{"formula": "hydroxylated wurtzite ZnO(0001), with 5.6 bridging OH per nm²", "case": "surface Zn atom (bonded to 4 O; 1.3 Å below the adsorbate-free surface's top heavy atom; one of 2 alike) beside the adsorbed product of the step O-ZnEt* + N2O → O-Zn(OEt)* + N2 (earlier: ZnEt2 binds at O-H and loses Et as C2H6), coverage 0.92 per nm²", "xc": "PBEsol ΔSCF on r2SCAN+rVV10 geometries", "remark": "its lab check passed, but had no case like this; the slab has an unscreened polarization field; the slab's own field lowers the top's lines by roughly 0.2 eV against the substrate's; its calibration, in a metal, may not carry over; the product may have lower forms", "Zn 2p3/2 binding energy (referenced to the vacuum level of the adsorbate-free surface, calibrated to one measured line) [eV]": 1024.38}